First-principles data

When the gas-phase dissociative ionization e⁻ + GeHEt → GeEt⁺ + H + 2 e⁻ is calculated with B2GP-PLYP-D3(BJ)//ωB97X-D3(BJ) (remark: not checked against measurements), the thermochemical threshold energy at 0 K is 9.65 eV.
We ran CCSD(T)//ωB97X-D3(BJ) on the gas-phase ion-pair formation e⁻ + Mo(allyl) → Mo⁺ + allyl⁻ + e⁻ (remark: not checked against measurements) and found that its thermochemical threshold energy at 0 K is 8.43 eV.
We ran r2SCAN-D4//ωB97X-D3(BJ) on OH⁻ formation from TaCl₃(OH) by gas-phase DEA with loss of neutral TaCl₃ (remark: not checked against measurements; a ground state's spin is unsure) and found that its thermochemical threshold energy at 0 K is 3.27 eV.
We ran ωB97M-V//ωB97X-D3(BJ) on the gas-phase dissociative electron attachment e⁻ + PH2(iPr) → PH(iPr) + H⁻ (remark: not checked against measurements) and found that its thermochemical threshold energy at 0 K is 2.70 eV.